Computed values

[HSE06 hybrid DFT] Nb6IrNi (Pm-3, cubic): density of states N(E) averaged over approximately E_F ± 0.2 eV = 0.465 states/eV per atom, Voigt–Reuss–Hill shear modulus = 99.54 GPa, E_Hill = 260.0 GPa, C11 = 427.2 GPa, C12 = 121.6 GPa, C44 = 74.21 GPa